Ru1 Si2 Ti2 (Immm) by DFT (LDA) -> atomic volume 14.2 A^3/atom
Hf2 Se5 Te1 Zr1 (Cm) by vdW-DF-cx -> atomic volume 25.8 A^3/atom